Calculated properties

Within r²SCAN+U+rVV10, monoclinic CrSbF<sub>10</sub> (P2<sub>1</sub>/c) is found to have a volume per atom of 12.9 Å3/atom.